DFT results

Pb7 S5 Se2 (P-1, triclinic), neutral vacancy on the Se sublattice (V<sub>Se</sub>), 28-atom cell, from the pure elements by HSE06 (remark: doubtful: it includes the strain energy of another functional's geometry) => E<sub>f</sub> 2.4 eV
Au1 Ga2 Mn1 Rh4 (P4/mmm, tetragonal), neutral vacancy on the Au sublattice (V<sub>Au</sub>), 32-atom cell, from the pure elements by PBEsol => E<sub>f</sub> 1.5 eV